| compound | symmetry | functional | result |
|---|---|---|---|
| YMgNS | R-3m, No. 166 | r2SCAN+D3(BJ) | electron effective mass m* 0.56 m₀ |
| CaPtAl | P-62m, No. 189 | rSCAN | ΔE_f -0.98 eV per atom |